Computed values

With r2SCAN, we obtain for CInIrLa₂ (P4/mmm) a principal EFG component Vzz at the Ir site of -69.1 ×10²¹ V/m² and a ηQ(Ir) of 0.00.
With r2SCAN, we obtain for Cu₂PdPt (P4/mmm) a principal EFG component Vzz at the Pd site of -0.74 ×10²¹ V/m², an absolute value of eQV_zz/h at the palladium nucleus of 11.8 MHz, a maximum palladium nuclear quadrupole resonance (NQR) frequency of 3.55 MHz, a principal EFG component Vzz at the Pt site of 0.96 ×10²¹ V/m² and a ηQ(Pt) of 0.00.
With r2SCAN, we obtain for Al₄IrPd (C2/m) a principal EFG component Vzz at the Ir site of -10.7 ×10²¹ V/m², a ηQ(Ir) of 0.72, an absolute value of eQV_zz/h at the iridium nucleus of 211 MHz, a maximum iridium nuclear quadrupole resonance (NQR) frequency of 114 MHz and a ηQ(Pd) of 0.36.
Calculations on GeIrS₃ (P2₁/m) with r2SCAN+rVV10 yield a principal EFG component Vzz at the Ir site of 9.35 ×10²¹ V/m² and a ηQ(Ir) of 0.64.
With r2SCAN+rVV10, we obtain for TlCuHgS2 (P2/c) a principal EFG component Vzz at the Hg site of -18.1 ×10²¹ V/m², a ηQ(Hg) of 0.33, an absolute value of eQV_zz/h at the mercury nucleus of 170 MHz and a maximum mercury nuclear quadrupole resonance (NQR) frequency of 86.2 MHz.
With r2SCAN, we obtain for NiPtTa₄ (P4/mcc) a principal EFG component Vzz at the Pt site of -12.6 ×10²¹ V/m² and a ηQ(Pt) of 0.00.
Calculations on Ti6ZnSb (Pm-3) with r2SCAN yield a principal EFG component Vzz at the Ti site of 3.30 ×10²¹ V/m², a ηQ(Ti) of 0.90, an absolute value of eQV_zz/h at the titanium nucleus of 19.7 MHz, a maximum titanium nuclear quadrupole resonance (NQR) frequency of 3.86 MHz, a principal EFG component Vzz at the Zn site of -0.29 ×10²¹ V/m² and a ηQ(Zn) of 0.20.
With r2SCAN, we obtain for Mg3Pt3Ga2 (P63/mcm) a principal EFG component Vzz at the Pt site of -8.45 ×10²¹ V/m² and a ηQ(Pt) of 0.60.
With r2SCAN, we obtain for IrMn₂RhSi₂Ti₂ (P4̄m2) a principal EFG component Vzz at the Ir site of -0.57 ×10²¹ V/m², a ηQ(Ir) of 0.00, an absolute value of eQV_zz/h at the iridium nucleus of 11.3 MHz and a maximum iridium nuclear quadrupole resonance (NQR) frequency of 5.64 MHz.
With r2SCAN, we obtain for Hf₂Ir₃Sc (P4/mmm) a principal EFG component Vzz at the Hf site of -2.45 ×10²¹ V/m².
Calculations on IrNi₄Rh₇ (P1̄) with r2SCAN yield a principal EFG component Vzz at the Ir site of -3.96 ×10²¹ V/m², a ηQ(Ir) of 0.48, an absolute value of eQV_zz/h at the iridium nucleus of 78.2 MHz and a maximum iridium nuclear quadrupole resonance (NQR) frequency of 40.6 MHz.
With r2SCAN, we obtain for CaIr₄La (F4̄3m) a principal EFG component Vzz at the Ir site of -22.7 ×10²¹ V/m², a ηQ(Ir) of 0.00, an absolute value of eQV_zz/h at the iridium nucleus of 449 MHz and a maximum iridium nuclear quadrupole resonance (NQR) frequency of 224 MHz.
Calculations on Sr8PdIn2 (C2/m) with r2SCAN yield a principal EFG component Vzz at the Pd site of 3.42 ×10²¹ V/m², a ηQ(Pd) of 0.58, an absolute value of eQV_zz/h at the palladium nucleus of 54.6 MHz, a maximum palladium nuclear quadrupole resonance (NQR) frequency of 15.5 MHz, a principal EFG component Vzz at the In site of -7.70 ×10²¹ V/m² and a ηQ(In) of 0.70.
Calculations on Mg4PtSn3 (P4/mmm) with r2SCAN yield a principal EFG component Vzz at the Pt site of 7.40 ×10²¹ V/m² and a ηQ(Pt) of 0.00.
With r2SCAN, we obtain for Ga₂LaPt₂Y (P3̄m1) a principal EFG component Vzz at the Pt site of 39.5 ×10²¹ V/m² and a ηQ(Pt) of 0.00.
With r2SCAN, we obtain for AgCa₃Pt₂ (Cmmm) a principal EFG component Vzz at the Pt site of 3.23 ×10²¹ V/m², a ηQ(Pt) of 0.05 and a ηQ(Ag) of 0.60.